When B5N4P in I-4m2 is calculated with LDA (remark: doubtful: it includes the strain energy of another functional's geometry), the formation energy from the elements is -1.04 eV per atom.
When Ti₄TaRu₃Al₂ in No. 99 is calculated with r2SCAN, the formation energy from the elements is -0.53 eV per atom.
When MnFe₂Ni₃ in No. 129 is calculated with HSE06 (remark: doubtful: it includes the strain energy of another functional's geometry), the formation energy from the elements is -0.05 eV per atom.
When Ag2CuSbSe4 in I-42m is calculated with rev-vdW-DF2 (remark: doubtful: it includes the strain energy of another functional's geometry), the formation energy from the elements is -0.04 eV per atom.